Simulation summary

Formula, Space group, Method, Remark, Formation energy [eV/atom]
Nb2Cr3C2, C2/m, HSE06 hybrid DFT, -, 0.2
InGa4P4As, Cm, HSE06 hybrid DFT, -, -0.5
MoNiB2, Pnma, MACE-MPA-0 (machine-learned potential), -, -0.4
Ag2BiSbF8, I4/mmm, WC, -, -1.9
Ba2PbSc4O9, R-3m, DFT-LDA, doubtful: it includes the strain energy of another functional's geometry, -3.5
YIr5, P6/mmm, DFT-LDA, doubtful: it includes the strain energy of another functional's geometry, -0.2
Ta6OsRu, C2/m, MACE-MPA-0 (machine-learned potential), -, -0.2
Rh4Ni3PtGe4, P-43m, r2SCAN meta-GGA, -, -0.4
Ni2AuCu, I-4m2, GGA-PBEsol, -, 0.1
Sr2TiSnO6, Fm-3m, GGA-PBEsol, -, -2.8
ReSTe, P-1, DFT-LDA, doubtful: it includes the strain energy of another functional's geometry, -0.4
UMoC2, Pnma, r²SCAN+SOC, doubtful: it includes the strain energy of another functional's geometry, -0.5